We ran LDA on Cs₂PdBr₄ (cesium tetrabromopalladate(II)) in No. 123 (remark: doubtful: it includes the strain energy of another functional's geometry) and found that its E_f is -1.4 eV per atom. When intermetallic Re₂Ni₄GaAl in No. 12 is calculated with r²SCAN (remark: doubtful: it includes the strain energy of another functional's geometry), the E_f is 0.0 eV per atom. When a sheet of SnHfO₃ (tin hafnium oxide) in No. 148 (1 ML) is calculated with GGA-PBEsol (remark: doubtful: it includes the strain energy of another functional's geometry), the E_f is -2.6 eV per atom. When Br₂NbSSe in No. 8 is calculated with PET-OMAD-S+D3(BJ) (machine-learned potential), the E_f is -1.0 eV per atom. We ran GGA-PBE on C₂GeSi₂Sn in No. 156 and found that its E_f is 0.4 eV per atom. We ran GGA-PBE on Cd₂In₂MgO₈Si in No. 8 and found that its E_f is -1.8 eV per atom. When Cl₃Cs₂I₃Sn in No. 42 is calculated with GGA-PBE, the E_f is -1.3 eV per atom. We ran PET-MAD-S 1.6 (machine-learned potential) on InGa2As3 in P3m1 and found that its E_f is -0.4 eV per atom. When Ge₃Se₄Sn in No. 11 is calculated with LDA (remark: doubtful: it includes the strain energy of another functional's geometry), the E_f is -0.2 eV per atom. When a sheet of Br₂CdCl₂Zn in No. 8 (1 ML) is calculated with PBE+D3(BJ), the E_f is -1.1 eV per atom. When W2TiVS5Te3 in Cm is calculated with PET-OMat-S (machine-learned potential) (remark: doubtful: it includes the strain energy of another functional's geometry), the E_f is -0.6 eV per atom. As measured, InN (P63mc) has a formation enthalpy of -4.8 kcal/mol (298 K). We ran SevenNet-0 (machine-learned potential) on InN (indium nitride) and found that its E_f is 0.0 eV per atom. We ran GGA-PBEsol on YNbPd in I4mm and found that its E_f is -0.2 eV per atom. When CdGeAs2 (I-42d) is measured, the formation enthalpy is -64.8 kJ/mol. We ran GGA-PBE on chalcopyrite cadmium germanium arsenide (remark: doubtful: it includes the strain energy of another functional's geometry) and found that its E_f is -0.1 eV per atom. When MnSb₂Si in No. 156 is calculated with LDA, the E_f is 0.5 eV per atom. When ScGaN₂ (scandium gallium nitride) in No. 166 is calculated with GGA-PBEsol, the E_f is -1.1 eV per atom.